First-principles data

LDA predicts that Sr2AsCl in R-3m (+2% biaxial strain in the (0001) plane) has a lowest ω_opt(Γ) (< 0 if imaginary) of 100.3 cm-1.
Hartree-Fock gives KTe in P63/mmc a lowest ω_opt(Γ) (< 0 if imaginary) of 26.14 cm-1.
PBEsol predicts that Ta2NbMn3Co3Ga3 in Imm2 has an aggregate compressional wave velocity VP of 5.909 km/s, a shear sound speed (polycrystalline) of 3.220 km/s and an elastic Debye temperature θD of 458.9 K.
PET-OMAD-S (machine-learned potential) predicts that Ag2CuSbTe4 in I-42m, tetragonal (+1% uniaxial strain along [100]) has a volume of 30.5 A^3/atom.
r2SCAN+SOC gives Hf2ZrRh in P4/mmm, tetragonal a volume of 19.7 A^3/atom.
SevenNet-l3i5+D3(BJ) (machine-learned potential) gives AgHgPTe4 in Pc, monoclinic a bulk modulus B0 of 34 GPa.
PBEsol gives LaNi2PO in Cmcm, orthorhombic a lowest ω_opt(Γ) (< 0 if imaginary) of 79.25 cm-1.
PET-MAD-S 1.6 (machine-learned potential) predicts that Zr2InC in R3m has a C44 of 51.49 GPa, a νH of 0.238, an aggregate compressional wave velocity VP of 5.259 km/s, a shear sound speed (polycrystalline) of 3.082 km/s and an elastic Debye temperature θD of 384.6 K.
PET-OMat-S (machine-learned potential) gives FeAuBi3 in P2_1/m, monoclinic (remark: without LO-TO splitting) a maximum zone-center phonon frequency (no LO-TO splitting) of 227 cm-1.
sX-LDA predicts that Zr3NiAuCuAl3 in P-6 has a theoretical band-gap energy of 0.00 eV.
r2SCAN-L predicts that KScO2 in P4/nmm, tetragonal has a volume of 16.5 A^3/atom.
PBEsol gives Sc2NbVO7 in Cm, monoclinic a bulk modulus B0 of 128 GPa.
r²SCAN gives Ti2Ag2InGa in P-6m2, hexagonal a ρλ along the c-axis of 5.324 10⁻¹⁶ Ω m².
PBEsol predicts that ScAgSeTe in R-3m, rhombohedral (at 1.5 GPa) (remark: doubtful) has a mean electronic dielectric constant ε∞ of 13.99 and a mean long-wavelength refractive index of 3.741.
LDA predicts that CsRbGeCl4 in I4mm, tetragonal (+2% uniaxial strain along [110]) has a volume of 30.2 A^3/atom.
MACE-MPA-0 (machine-learned potential) predicts that IrCu2 in P-62m (remark: without LO-TO splitting) has a maximum zone-center phonon frequency (no LO-TO splitting) of 209 cm-1.